Computed values

We ran r2SCAN+U on Ni₂O₄Pt in Cmmm (temperature: 300) and found that its Γ_4ph/Γ_total of heat-carrying phonons at room temperature (r2SCAN+U, BTE) is 6.5 % and its r2SCAN+U BTE phonon MFP at 50% thermal conductivity accumulation at room temperature is 62.2 nm.

When BeCuO₂ in P4₂/mmc (temperature: 300) is calculated with r2SCAN+U, the Γ_4ph/Γ_total of heat-carrying phonons at room temperature (r2SCAN+U, BTE) is 3.7 % and the r2SCAN+U BTE phonon MFP at 50% thermal conductivity accumulation at room temperature is 66.5 nm.

We ran r2SCAN+U on NiCr2O7 in P-1 (temperature: 300) and found that its Γ_4ph/Γ_total of heat-carrying phonons at room temperature (r2SCAN+U, BTE) is 38.3 % and its r2SCAN+U BTE phonon MFP at 50% thermal conductivity accumulation at room temperature is 10.5 nm.

When CuKO₂ in P4/mbm is calculated with r2SCAN+U, the Γ_4ph/Γ_total of heat-carrying phonons at room temperature (r2SCAN+U, BTE) is 19.2 %.

When CrFe₂LiO₈Rh₂ in P4₃2₁2 (temperature: 300, grain: 50) is calculated with r2SCAN+U, the Γ_4ph/Γ_total of heat-carrying phonons at room temperature (r2SCAN+U, BTE) is 2.9 %, the r2SCAN+U BTE phonon MFP at 50% thermal conductivity accumulation at room temperature is 262.8 nm and the fraction of bulk lattice thermal conductivity retained at a grain size of 50 nm (300 K, r2SCAN+U) is 23 %.

When CuO in P42/m (temperature: 300) is calculated with r2SCAN+U, the Γ_4ph/Γ_total of heat-carrying phonons at room temperature (r2SCAN+U, BTE) is 3.9 %, the r2SCAN+U BTE phonon MFP at 50% thermal conductivity accumulation at room temperature is 106.3 nm and the Δκ_lat/κ_lat on full isotopic enrichment of every element (r2SCAN+U, 300 K) is 2.4 %.

When Co₄Mn₅O₁₀ in Cc (temperature: 300) is calculated with r2SCAN+U, the Γ_4ph/Γ_total of heat-carrying phonons at room temperature (r2SCAN+U, BTE) is 10.6 % and the r2SCAN+U BTE phonon MFP at 50% thermal conductivity accumulation at room temperature is 32.3 nm.

When Cr₂O₆RaV in Cmc2₁ (temperature: 300) is calculated with r2SCAN+U, the Γ_4ph/Γ_total of heat-carrying phonons at room temperature (r2SCAN+U, BTE) is 5.3 % and the r2SCAN+U BTE phonon MFP at 50% thermal conductivity accumulation at room temperature is 16.8 nm.

When HgNiO2 in R-3m (temperature: 300) is calculated with r2SCAN+U, the Γ_4ph/Γ_total of heat-carrying phonons at room temperature (r2SCAN+U, BTE) is 8.8 % and the r2SCAN+U BTE phonon MFP at 50% thermal conductivity accumulation at room temperature is 61.9 nm.

When AlB₂CrO₆ in R-3 (temperature: 300) is calculated with r2SCAN+U, the Γ_4ph/Γ_total of heat-carrying phonons at room temperature (r2SCAN+U, BTE) is 2.3 % and the r2SCAN+U BTE phonon MFP at 50% thermal conductivity accumulation at room temperature is 57.9 nm.

We ran r2SCAN+U+rVV10 on F₈GeV in Pmna (temperature: 300) and found that its Γ_4ph/Γ_total of heat-carrying phonons at room temperature (r2SCAN+U, BTE) is 13.4 % and its r2SCAN+U BTE phonon MFP at 50% thermal conductivity accumulation at room temperature is 14.2 nm.

When WBO3 in R-3c (temperature: 300) is calculated with r2SCAN+U, the Γ_4ph/Γ_total of heat-carrying phonons at room temperature (r2SCAN+U, BTE) is 3.5 % and the r2SCAN+U BTE phonon MFP at 50% thermal conductivity accumulation at room temperature is 94.5 nm.